First-principles data

With r2SCAN molecular dynamics, we obtain for the recoil ejection of SiCl from the surface of Si0.5Ge0.5 (100) (2×1) dimer-reconstructed surface, one H per dimer atom, partly Cl-substituted (3.3 Cl/nm² in place of H) (kick along the outward normal to the group SiCl as a whole, which has 3 Si-Ge bonds to the surface and whose Si lies 1.93 Å below the highest atom, 1.22 nm² cell at 0 K) (remark: not checked against measurements) an estimated kinetic energy of outward center-of-mass motion of escaped SiCl for a recoil of 8.046 eV of 0.16 eV and an estimated kinetic energy of outward center-of-mass motion of escaped SiCl for a recoil of 8.489 eV of 0.89 eV.